First-principles data

* AlGaPt₄Sc₂ in Amm2: r²SCAN states at the Fermi level per eV per atom of its element (Sc 3d) 0.74, states at the Fermi level per eV per atom of its element (Pt 5d) 0.18, states at the Fermi level per eV per atom of its element (Ga 4s) 0.065, states at the Fermi level per eV per atom of its element (Ga 4p) 0.52, states at the Fermi level per eV per atom of its element (Al 3p) 0.49